Relaxed structures from a DFT study of Si2H6 adsorbed on Si-terminated IrSi(011) (axes b < a < c) precovered with 8.9 Cl per nm²

They can include metastable forms and reference structures, such as a clean host or a free molecule. Learned potentials proposed many of the starting structures, and made any amorphous part.

A slab (Cl14H6Ir48Si50), relaxed in rev-vdW-DF2 with the first 48 atoms held:
118
Lattice="13.176 0 0 -5.5698 11.9409 0 0 0 27.5" pbc="T T F"
Si 6.923 2.416 6
Si -0.296 2.818 6
Si 2.237 5.401 6
Si 8.194 5.803 6
Si -2.449 8.386 6
Si 3.507 8.788 6
Si 6.04 11.371 6
Si -1.179 11.774 6
Ir 0.398 0.6 6.788
Ir 4.62 2.107 6.788
Ir 8.888 3.585 6.788
Ir -0.066 5.092 6.788
Ir 4.201 6.571 6.788
Ir 8.423 8.078 6.788
Ir -0.485 9.556 6.788
Ir 3.737 11.063 6.788
Ir 6.696 0.194 7.05
Ir 10.963 1.672 7.05
Ir 2.009 3.179 7.05
Ir 6.277 4.657 7.05
Ir -2.677 6.164 7.05
Ir 1.59 7.643 7.05
Ir 5.812 9.15 7.05
Ir -3.096 10.628 7.05
Si 2.703 0.961 7.837
Si 8.66 1.364 7.837
Si 11.193 3.947 7.837
Si 3.973 4.349 7.837
Si 6.506 6.932 7.837
Si -0.713 7.334 7.837
Si 1.82 9.917 7.837
Si 7.777 10.319 7.837
Si 12.434 0.724 8.916
Si 5.215 1.126 8.916
Si 7.747 3.709 8.916
Si 0.528 4.111 8.916
Si 3.061 6.694 8.916
Si 9.018 7.096 8.916
Si -1.625 9.68 8.916
Si 4.331 10.082 8.916
Ir 10.131 0.415 9.704
Ir 1.222 1.894 9.704
Ir 5.444 3.401 9.704
Ir 9.712 4.879 9.704
Ir 0.758 6.386 9.704
Ir 5.025 7.864 9.704
Ir -3.929 9.371 9.704
Ir 0.339 10.849 9.704
Ir -1.368 2.982 9.882
Ir 2.836 4.494 9.882
Ir 6.643 10.453 9.948
Ir 7.527 1.528 9.994
Ir 7.112 5.971 9.965
Ir -1.834 7.492 9.985
Ir 2.438 8.966 9.998
Ir -2.244 11.94 9.987
Si 3.499 2.294 10.736
Si 9.534 2.663 10.712
Si -1.18 5.262 10.746
Si -4.528 11.605 10.742
Si 4.807 5.629 10.772
Si 7.323 8.252 10.765
Si 0.162 8.621 10.784
Si 2.618 11.268 10.759
Si 6.051 2.49 11.84
Si 8.619 5.079 11.824
Si 3.939 8.034 11.829
Si -3.275 8.503 11.839
Si -0.728 11.049 11.845
Si 0.123 2.107 11.901
Si 1.396 5.477 11.861
Si 5.21 11.453 11.859
Ir 10.976 1.818 12.45
Ir 2.13 3.274 12.481
Ir 6.779 0.286 12.641
Ir 6.335 4.76 12.574
Ir -2.61 6.262 12.591
Ir 1.653 7.735 12.62
Ir 5.894 9.236 12.564
Ir -3.03 10.763 12.649
Ir -0.523 4.319 12.75
Ir 7.484 11.796 12.715
Ir 4.145 1.37 12.84
Ir 8.381 2.836 12.784
Ir 7.972 7.35 12.84
Ir -0.956 8.819 12.843
Ir 3.273 10.268 12.771
Ir 3.739 5.841 12.864
Si 9.114 0.65 13.622
Si 1.806 1.072 13.61
Si 10.431 3.87 13.628
Si 8.106 9.634 13.649
Si 4.195 3.635 13.722
Si -0.378 6.567 13.667
Si 5.748 6.907 13.7
Si 1.053 9.912 13.693
Cl 5.528 0.659 14.731
Cl 7.159 3.763 14.687
Cl 9.362 6.59 14.714
Cl 2.475 6.76 14.744
Cl 4.656 9.566 14.68
Cl -2.193 9.805 14.746
Cl 9.228 0.625 15.682
Cl 1.564 1.208 15.654
Cl 10.624 3.764 15.68
Cl -0.516 6.589 15.732
Cl 7.911 9.783 15.703
Cl 4.102 3.651 15.785
Cl 5.844 6.803 15.765
Cl 1.16 9.824 15.757
H 0.574 4.033 17.021
H 12.16 0.761 17.502
Si 0.597 3.399 18.372
H 10.737 2.423 18.547
Si 12.086 1.781 18.591
H 1.938 2.775 18.582
H 0.404 4.463 19.404
H 12.23 1.086 19.906

A slab (Cl14H6Ir48Si50), relaxed in rev-vdW-DF2 with the first 48 atoms held:
118
Lattice="13.176 0 0 -5.5698 11.9409 0 0 0 27.5" pbc="T T F"
Si 6.923 2.416 6
Si -0.296 2.818 6
Si 2.237 5.401 6
Si 8.194 5.803 6
Si -2.449 8.386 6
Si 3.507 8.788 6
Si 6.04 11.371 6
Si -1.179 11.774 6
Ir 0.398 0.6 6.788
Ir 4.62 2.107 6.788
Ir 8.888 3.585 6.788
Ir -0.066 5.092 6.788
Ir 4.201 6.571 6.788
Ir 8.423 8.078 6.788
Ir -0.485 9.556 6.788
Ir 3.737 11.063 6.788
Ir 6.696 0.194 7.05
Ir 10.963 1.672 7.05
Ir 2.009 3.179 7.05
Ir 6.277 4.657 7.05
Ir -2.677 6.164 7.05
Ir 1.59 7.643 7.05
Ir 5.812 9.15 7.05
Ir -3.096 10.628 7.05
Si 2.703 0.961 7.837
Si 8.66 1.364 7.837
Si 11.193 3.947 7.837
Si 3.973 4.349 7.837
Si 6.506 6.932 7.837
Si -0.713 7.334 7.837
Si 1.82 9.917 7.837
Si 7.777 10.319 7.837
Si 12.434 0.724 8.916
Si 5.215 1.126 8.916
Si 7.747 3.709 8.916
Si 0.528 4.111 8.916
Si 3.061 6.694 8.916
Si 9.018 7.096 8.916
Si -1.625 9.68 8.916
Si 4.331 10.082 8.916
Ir 10.131 0.415 9.704
Ir 1.222 1.894 9.704
Ir 5.444 3.401 9.704
Ir 9.712 4.879 9.704
Ir 0.758 6.386 9.704
Ir 5.025 7.864 9.704
Ir -3.929 9.371 9.704
Ir 0.339 10.849 9.704
Ir -1.368 2.981 9.881
Ir 2.835 4.493 9.88
Ir 6.644 10.452 9.95
Ir 7.526 1.527 9.99
Ir 7.111 5.97 9.962
Ir -1.834 7.493 9.983
Ir 2.438 8.965 9.998
Ir -2.245 11.938 9.985
Si 3.502 2.29 10.74
Si 9.529 2.665 10.713
Si -1.181 5.264 10.746
Si -4.525 11.604 10.744
Si 4.807 5.629 10.774
Si 7.326 8.25 10.769
Si 0.159 8.622 10.789
Si 2.618 11.268 10.759
Si 6.054 2.496 11.841
Si 8.623 5.086 11.825
Si 3.943 8.039 11.829
Si -3.268 8.513 11.841
Si -0.729 11.057 11.846
Si 0.127 2.112 11.896
Si 1.398 5.486 11.862
Si 5.214 11.455 11.858
Ir 10.979 1.821 12.446
Ir 2.134 3.284 12.478
Ir 6.781 0.293 12.636
Ir 6.341 4.766 12.574
Ir -2.605 6.27 12.593
Ir 1.657 7.741 12.626
Ir 5.897 9.24 12.567
Ir -0.521 4.323 12.747
Ir -3.026 10.774 12.663
Ir 7.487 11.801 12.715
Ir 8.391 2.844 12.794
Ir 7.979 7.36 12.849
Ir 3.275 10.273 12.774
Ir 4.144 1.385 12.857
Ir 3.745 5.848 12.868
Ir -0.948 8.828 12.854
Si 9.12 0.654 13.619
Si 1.797 1.088 13.618
Si 10.438 3.871 13.636
Si 4.199 3.644 13.727
Si -0.372 6.57 13.669
Si 5.755 6.912 13.704
Si 8.11 9.641 13.655
Si 1.057 9.919 13.699
Cl 5.535 0.658 14.729
Cl 7.154 3.764 14.69
Cl 9.368 6.586 14.719
Cl 2.488 6.775 14.748
Cl 4.659 9.565 14.681
Cl -2.187 9.805 14.756
Cl 1.459 1.31 15.642
Cl 9.249 0.619 15.678
Cl 10.649 3.754 15.686
Cl -0.495 6.565 15.735
Cl 7.917 9.798 15.709
Cl 4.1 3.659 15.791
Cl 5.853 6.805 15.769
Cl 1.167 9.836 15.765
H -1.56 11.691 17.187
H 6.741 2.271 17.365
H 7.453 0.184 18.381
Si 4.284 0.512 18.442
Si 6.486 1.318 18.487
H 3.313 1.644 18.535
H -1.506 11.541 19.605
H 6.731 2.03 19.778

A slab (Cl14H6Ir48Si50), relaxed in rev-vdW-DF2 with the first 48 atoms held:
118
Lattice="13.176 0 0 -5.5698 11.9409 0 0 0 27.5" pbc="T T F"
Si 6.923 2.416 6
Si -0.296 2.818 6
Si 2.237 5.401 6
Si 8.194 5.803 6
Si -2.449 8.386 6
Si 3.507 8.788 6
Si 6.04 11.371 6
Si -1.179 11.774 6
Ir 0.398 0.6 6.788
Ir 4.62 2.107 6.788
Ir 8.888 3.585 6.788
Ir -0.066 5.092 6.788
Ir 4.201 6.571 6.788
Ir 8.423 8.078 6.788
Ir -0.485 9.556 6.788
Ir 3.737 11.063 6.788
Ir 6.696 0.194 7.05
Ir 10.963 1.672 7.05
Ir 2.009 3.179 7.05
Ir 6.277 4.657 7.05
Ir -2.677 6.164 7.05
Ir 1.59 7.643 7.05
Ir 5.812 9.15 7.05
Ir -3.096 10.628 7.05
Si 2.703 0.961 7.837
Si 8.66 1.364 7.837
Si 11.193 3.947 7.837
Si 3.973 4.349 7.837
Si 6.506 6.932 7.837
Si -0.713 7.334 7.837
Si 1.82 9.917 7.837
Si 7.777 10.319 7.837
Si 12.434 0.724 8.916
Si 5.215 1.126 8.916
Si 7.747 3.709 8.916
Si 0.528 4.111 8.916
Si 3.061 6.694 8.916
Si 9.018 7.096 8.916
Si -1.625 9.68 8.916
Si 4.331 10.082 8.916
Ir 10.131 0.415 9.704
Ir 1.222 1.894 9.704
Ir 5.444 3.401 9.704
Ir 9.712 4.879 9.704
Ir 0.758 6.386 9.704
Ir 5.025 7.864 9.704
Ir -3.929 9.371 9.704
Ir 0.339 10.849 9.704
Ir -1.367 2.982 9.882
Ir 2.836 4.494 9.883
Ir 6.643 10.454 9.947
Ir 3.327 0 9.99
Ir 7.527 1.527 9.992
Ir 7.113 5.972 9.971
Ir -1.834 7.492 9.983
Ir 2.439 8.965 9.997
Si 3.497 2.297 10.737
Si 9.533 2.662 10.712
Si -1.179 5.26 10.747
Si -4.529 11.606 10.741
Si 4.807 5.628 10.774
Si 7.322 8.256 10.76
Si 0.162 8.621 10.781
Si 2.618 11.268 10.757
Si 6.052 2.487 11.839
Si 8.618 5.072 11.824
Si 3.937 8.03 11.829
Si -3.277 8.5 11.838
Si -0.729 11.047 11.844
Si 0.126 2.106 11.902
Si 1.397 5.475 11.86
Si 5.21 11.451 11.859
Ir 10.978 1.816 12.448
Ir 2.132 3.273 12.488
Ir 6.782 0.286 12.638
Ir 6.332 4.753 12.582
Ir -2.61 6.26 12.585
Ir 1.649 7.734 12.618
Ir 5.893 9.233 12.559
Ir -3.034 10.758 12.649
Ir 7.483 11.794 12.714
Ir 4.143 1.359 12.833
Ir 8.388 2.836 12.79
Ir -0.521 4.32 12.754
Ir 7.967 7.337 12.829
Ir -0.957 8.822 12.836
Ir 3.273 10.265 12.769
Ir 3.737 5.84 12.865
Si 9.116 0.647 13.621
Si 1.804 1.068 13.617
Si 10.436 3.865 13.635
Si 8.104 9.627 13.642
Si 4.207 3.629 13.711
Si -0.382 6.57 13.663
Si 5.746 6.905 13.7
Si 1.052 9.911 13.691
Cl 5.529 0.658 14.727
Cl 7.173 3.765 14.692
Cl 9.356 6.581 14.706
Cl 2.459 6.749 14.746
Cl 4.651 9.553 14.677
Cl -2.192 9.809 14.745
Cl 9.238 0.619 15.68
Cl 1.549 1.2 15.658
Cl 10.661 3.762 15.684
Cl -0.558 6.652 15.725
Cl 7.912 9.762 15.696
Cl 4.139 3.634 15.776
Cl 5.846 6.801 15.764
Cl 1.162 9.823 15.755
H 1.028 4.13 16.45
Si 1.075 4.316 17.928
H 3.698 6.14 17.983
H 1.669 7.468 17.99
H -0.324 4.428 18.443
H 1.709 3.108 18.54
Si 2.306 6.225 18.519
H 2.38 6.329 20.008

A slab (Cl14H6Ir48Si50), relaxed in rev-vdW-DF2 with the first 48 atoms held:
118
Lattice="13.176 0 0 -5.5698 11.9409 0 0 0 27.5" pbc="T T F"
Si 6.923 2.416 6
Si -0.296 2.818 6
Si 2.237 5.401 6
Si 8.194 5.803 6
Si -2.449 8.386 6
Si 3.507 8.788 6
Si 6.04 11.371 6
Si -1.179 11.774 6
Ir 0.398 0.6 6.788
Ir 4.62 2.107 6.788
Ir 8.888 3.585 6.788
Ir -0.066 5.092 6.788
Ir 4.201 6.571 6.788
Ir 8.423 8.078 6.788
Ir -0.485 9.556 6.788
Ir 3.737 11.063 6.788
Ir 6.696 0.194 7.05
Ir 10.963 1.672 7.05
Ir 2.009 3.179 7.05
Ir 6.277 4.657 7.05
Ir -2.677 6.164 7.05
Ir 1.59 7.643 7.05
Ir 5.812 9.15 7.05
Ir -3.096 10.628 7.05
Si 2.703 0.961 7.837
Si 8.66 1.364 7.837
Si 11.193 3.947 7.837
Si 3.973 4.349 7.837
Si 6.506 6.932 7.837
Si -0.713 7.334 7.837
Si 1.82 9.917 7.837
Si 7.777 10.319 7.837
Si 12.434 0.724 8.916
Si 5.215 1.126 8.916
Si 7.747 3.709 8.916
Si 0.528 4.111 8.916
Si 3.061 6.694 8.916
Si 9.018 7.096 8.916
Si -1.625 9.68 8.916
Si 4.331 10.082 8.916
Ir 10.131 0.415 9.704
Ir 1.222 1.894 9.704
Ir 5.444 3.401 9.704
Ir 9.712 4.879 9.704
Ir 0.758 6.386 9.704
Ir 5.025 7.864 9.704
Ir -3.929 9.371 9.704
Ir 0.339 10.849 9.704
Ir -1.368 2.981 9.881
Ir 2.836 4.494 9.881
Ir 6.644 10.453 9.949
Ir 7.526 1.527 9.991
Ir 7.112 5.971 9.962
Ir -1.835 7.492 9.982
Ir 2.438 8.966 9.999
Ir -2.244 11.939 9.988
Si 3.501 2.292 10.739
Si 9.53 2.664 10.713
Si -1.181 5.263 10.745
Si -4.526 11.604 10.745
Si 4.808 5.629 10.77
Si 7.326 8.251 10.766
Si 0.159 8.621 10.789
Si 2.617 11.269 10.758
Si 6.053 2.493 11.841
Si 8.623 5.084 11.824
Si 3.941 8.036 11.828
Si -3.269 8.51 11.841
Si -0.728 11.054 11.847
Si 0.127 2.109 11.898
Si 1.396 5.482 11.862
Si 5.214 11.454 11.858
Ir 10.978 1.819 12.446
Ir 2.133 3.28 12.48
Ir 6.781 0.292 12.641
Ir 6.339 4.764 12.571
Ir -2.605 6.268 12.592
Ir 1.655 7.738 12.624
Ir 5.896 9.238 12.565
Ir -0.522 4.319 12.746
Ir -3.027 10.77 12.662
Ir 7.487 11.799 12.717
Ir 8.39 2.842 12.793
Ir 7.978 7.355 12.844
Ir 3.274 10.269 12.77
Ir 4.144 1.378 12.853
Ir 3.74 5.843 12.861
Ir -0.949 8.826 12.854
Si 9.119 0.651 13.617
Si 1.799 1.083 13.621
Si 10.437 3.869 13.635
Si 4.198 3.641 13.724
Si -0.373 6.567 13.669
Si 5.75 6.912 13.693
Si 8.109 9.636 13.653
Si 1.057 9.917 13.698
Cl 5.53 0.661 14.733
Cl 7.156 3.768 14.688
Cl 9.366 6.58 14.718
Cl 2.488 6.772 14.745
Cl 4.659 9.569 14.678
Cl -2.19 9.804 14.756
Cl 9.252 0.617 15.675
Cl 1.494 1.283 15.653
Cl 10.653 3.749 15.684
Cl -0.497 6.561 15.735
Cl 7.914 9.783 15.707
Cl 4.108 3.664 15.789
Cl 5.842 6.809 15.757
Cl 1.169 9.833 15.763
H 6.651 2.064 17.294
H 8.412 5.31 17.437
Si 7.344 2.497 18.544
H 8.673 1.819 18.614
Si 7.615 4.826 18.604
H 6.281 5.5 18.586
H 6.527 2.059 19.716
H 8.324 5.215 19.859
